ferroelectric Pca2_1 Hf0.5Zr0.5O2(001) film sandwiched between W(111) electrodes under short-circuit conditions, 8 cation planes thick, ordered alloy, bcc W strained to fit the film, abrupt single-domain model, polarization counted from cubic fluorite
functional: PBEsol on r2SCAN+rVV10 geometries
remark: not checked against measurements; the electrode is strained by up to 6.7%
internal electric field along the film normal (positive along the polarization): 5.0 MV/cm

ferroelectric Pca2_1 Hf0.5Zr0.5O2(001) film sandwiched between Mo(110) electrodes under short-circuit conditions, 8 cation planes thick, ordered alloy, bcc Mo strained to fit the film, abrupt single-domain model, polarization counted from cubic fluorite, with W in place of the metal of the electrode's first plane at its top interface, polarized toward the top interface
functional: PBEsol on r2SCAN+rVV10 geometries
remark: not checked against measurements
internal electric field along the film normal (positive along the polarization): 2.3 MV/cm

short-circuited CoSi2(001)/Hf0.5Zr0.5O2(001)/CoSi2(001) capacitor with a ferroelectric Pca2_1 film and Si-terminated electrodes, 8 cation planes thick, ordered alloy, fluorite-type CoSi2 strained to fit the film, abrupt single-domain model, polarization counted from cubic fluorite, with 1/2 N added for each outermost cation at its top interface, polarized away from the top interface
functional: TASK on r2SCAN+rVV10 geometries
remark: not checked against measurements; the electrode is strained by up to 5.1%
internal electric field along the film normal (positive along the polarization): 2.6 MV/cm

wurtzite Al0.67Sc0.33N(0001) capacitor with short-circuited Mo(110) electrodes, 8 cation planes thick, ordered alloy with zigzag chains of the rarer cation, bcc Mo strained to fit the film, single domain, with Y in place of all the outermost cations at its top interface, polarized away from the top interface
functional: r2SCAN+rVV10
remark: not checked against measurements; carriers spilled into the film in r2SCAN+rVV10, so barriers and fields reflect a pinned band edge, not the interface
internal electric field along the film normal (positive along the polarization): 11.4 MV/cm

ferroelectric Pca2_1 HfO2(001) film sandwiched between W(110) electrodes under short-circuit conditions, 8 cation planes thick, bcc W strained to fit the film, abrupt single-domain model, polarization counted from cubic fluorite
functional: r2SCAN+rVV10
remark: not checked against measurements
internal electric field along the film normal (positive along the polarization): 2.8 MV/cm

short-circuited TiN(111)/Hf0.5Zr0.5O2(001)/TiN(111) capacitor with a polar Pca2_1 film and Ti-terminated electrodes, 8 cation planes thick, ordered alloy, rock-salt TiN strained to fit the film, single domain, polarization counted from cubic fluorite, with Ga in place of all the outermost cations and 1/2 O removed for each outermost cation at its top interface, polarized away from the top interface
functional: RPBE on r2SCAN+rVV10 geometries
remark: not checked against measurements; an interface reacted; the film became distorted at an interface
internal electric field along the film normal (positive along the polarization): -9.6 MV/cm

ferroelectric Pca2_1 HfO2(111) film sandwiched between Ru(0001) electrodes under short-circuit conditions, 6 cation planes thick, hcp Ru strained to fit the film, abrupt single-domain model, polarization counted from cubic fluorite, with 1/2 O removed and 1/2 F added for each outermost cation at its top interface, polarized away from the top interface
functional: PBEsol on r2SCAN+rVV10 geometries
remark: not checked against measurements
internal electric field along the film normal (positive along the polarization): 3.0 MV/cm

wurtzite Al0.67Sc0.33N(0001) capacitor with short-circuited Pt(111) electrodes, 8 cation planes thick, ordered alloy with zigzag chains of the rarer cation, fcc Pt strained to fit the film, abrupt single-domain model, with Ta in place of the metal of the electrode's first plane at its top interface, polarized toward the top interface
functional: RPBE on r2SCAN+rVV10 geometries
remark: not checked against measurements; an electrode reconstructed
internal electric field along the film normal (positive along the polarization): -0.2 MV/cm

capacitor at V = 0 (film: wurtzite Al0.67Sc0.33N (0001), both electrodes: TiN (111) with Ti termination), 8 cation planes thick, ordered alloy with zigzag chains of the rarer cation, rock-salt TiN strained to fit the film, single domain, with Si in place of all the outermost cations at its top interface, polarized away from the top interface
functional: PBEsol on r2SCAN+rVV10 geometries
remark: not checked against measurements; the electrode is strained by up to 5.6%; an interface reacted; carriers spilled into the film in r2SCAN+rVV10, so barriers and fields reflect a pinned band edge, not the interface
internal electric field along the film normal (positive along the polarization): 12.0 MV/cm

capacitor at V = 0 (film: wurtzite GaN (0001), both electrodes: VN (111) with N termination), 8 cation planes thick, rock-salt VN strained to fit the film, abrupt single-domain model
functional: LDA on r2SCAN+rVV10 geometries
remark: not checked against measurements; an electrode reconstructed; sensitive to spin
internal electric field along the film normal (positive along the polarization): 1.3 MV/cm

short-circuited RuO2(100)/Hf0.5Zr0.5O2(001)/RuO2(100) capacitor with a polar Pca2_1 film and O-terminated electrodes, 8 cation planes thick, ordered alloy, rutile RuO2 strained to fit the film, abrupt single-domain model, polarization counted from cubic fluorite, with 1/2 O added and 1/2 H added for each outermost cation at its top interface, polarized away from the top interface
functional: LDA on r2SCAN+rVV10 geometries
remark: not checked against measurements; sensitive to spin; the film became distorted at an interface
internal electric field along the film normal (positive along the polarization): -8.5 MV/cm

short-circuited TiN(111)/HfO2(001)/TiN(111) capacitor with a polar Pca2_1 film and N-terminated electrodes, 8 cation planes thick, rock-salt TiN strained to fit the film, abrupt single-domain model, polarization counted from cubic fluorite
functional: PBEsol on r2SCAN+rVV10 geometries
remark: not checked against measurements; an electrode reconstructed
internal electric field along the film normal (positive along the polarization): 10.2 MV/cm